Simulation summary

Task: estimate the DFT (r2SCAN) result for orthorhombic ZnSiN2 in Pna21 (+0.5% uniaxial strain along [100]).
Answer: hole mass (harmonic mean over directions) 1.164 m_e, energy relative to the unstrained cell 0.239 meV/atom and uniaxial stress, positive in tension 1.615 GPa

Task: estimate the DFT (PBE) result for ordered Ge1.5Si1.5N4 in Pm (-3% biaxial strain in the (001) plane) (remark: doubtful).
Answer: hole mass (harmonic mean over directions) 5.650 m_e

Task: estimate the GLLB-SC result for a two-dimensional crystal of WSSe.
Answer: hole mass (harmonic mean over directions) 0.427 m_e

Q: What does DFT (PBE) give for CaZnO2 in P-6m2?
A: The hole mass (harmonic mean over directions) is 1.160 m_e, the shear modulus (Hill average) is 33.94 GPa, the Young's modulus (Hill average) is 91.49 GPa, the elastic constant C11 is 129.2 GPa and the elastic constant C12 is 100.3 GPa.

Q: What does PBE+D3(BJ) give for HfSnSe4 in P-3m1 (-0.8% biaxial strain in the (0001) plane) (remark: doubtful: the gap is so narrow that the bands may be inverted)?
A: The hole mass (harmonic mean over directions) is 0.267 m_e.

Task: estimate the SCAN result for ordered Sn0.5Si0.5O2 in Ima2 (remark: doubtful).
Answer: hole mass (harmonic mean over directions) 1.788 m_e

Q: What does DFT (PBEsol) give for CuGaW2O8 in C2/c (-2% biaxial strain in the (100) plane)?
A: The hole mass (harmonic mean over directions) is 1.881 m_e, the energy relative to the unstrained cell is 7.611 meV/atom and the mean in-plane stress, positive in tension is -5.428 GPa.

Q: What does SCAN give for InGaS3 in R3c?
A: The hole mass (harmonic mean over directions) is 0.652 m_e.